Calculated properties

Mg2ReB6 (space group P6/mmm)
functional: WC
remark: doubtful
density of states within about 0.2 eV of the Fermi level: 0.317 states/eV per atom

Ni2Al (space group P-3m1), (11-20) plane strained biaxially by +1%
functional: LDA
density of states within about 0.2 eV of the Fermi level: 0.518 states/eV per atom
energy relative to the unstrained cell: 2.477 meV/atom
mean in-plane stress, positive in tension: 3.626 GPa

VSe2, sheet, +1% uniaxial strain along a shortest lattice vector
functional: optB88-vdW
remark: not the ground state; doubtful
density of states within about 0.2 eV of the Fermi level: 0.631 states/eV per atom
spin polarisation near the Fermi level: -14.57 %
largest spin moment on one atom: 0.437 μB

ZnPt2In3 (space group R3m)
functional: LDA
density of states within about 0.2 eV of the Fermi level: 0.434 states/eV per atom

WNb2C3 (space group P-3m1), at 10 GPa
functional: PBE
density of states within about 0.2 eV of the Fermi level: 0.398 states/eV per atom

AuBr (space group Fm-3m)
functional: r2SCAN+SOC
density of states within about 0.2 eV of the Fermi level: 0.338 states/eV per atom
mean Fermi velocity: 4.126 10⁵ m/s

ThGe2 (space group I41/amd), (001) plane strained biaxially by -1.5%
functional: r2SCAN
density of states within about 0.2 eV of the Fermi level: 0.418 states/eV per atom
energy relative to the unstrained cell: 3.635 meV/atom
mean in-plane stress, positive in tension: -2.031 GPa

NbTi2MoN4 (space group P4/mmm), at 8 GPa
functional: PBEsol
density of states within about 0.2 eV of the Fermi level: 0.515 states/eV per atom

Nb2CN (space group Pmmn), -2% [001] uniaxial strain
functional: PBEsol
density of states within about 0.2 eV of the Fermi level: 0.412 states/eV per atom
energy relative to the unstrained cell: 5.313 meV/atom
uniaxial stress, positive in tension: -8.107 GPa

LiCo4PBi2 (space group P4/mmm)
functional: PBEsol
density of states within about 0.2 eV of the Fermi level: 1.117 states/eV per atom

litharge-type SnO
functional: LDA
density of states within about 0.2 eV of the Fermi level: 0.051 states/eV per atom

BaPbFeBiO6 (space group F-43m)
functional: PBEsol
remark: doubtful
density of states within about 0.2 eV of the Fermi level: 0.152 states/eV per atom
spin polarisation near the Fermi level: -81.19 %

TlIn3SbBi3 (space group Amm2), (001) plane strained biaxially by -1.5%
functional: PBE
remark: doubtful
density of states within about 0.2 eV of the Fermi level: 0.301 states/eV per atom

Co2Ni2SiGe3 (space group Pm)
functional: AM05
density of states within about 0.2 eV of the Fermi level: 0.356 states/eV per atom

rock-salt ScSb (space group Fm-3m)
functional: LDA
density of states within about 0.2 eV of the Fermi level: 0.188 states/eV per atom
mean Fermi velocity: 6.947 10⁵ m/s
shear modulus (Hill average): 39.70 GPa
Young's modulus (Hill average): 101.6 GPa
elastic constant C11: 182.4 GPa
elastic constant C12: 24.10 GPa

β-Th
functional: PBEsol
density of states within about 0.2 eV of the Fermi level: 1.536 states/eV per atom
mean Fermi velocity: 5.225 10⁵ m/s
energy relative to the fcc structure: 136.9 meV/atom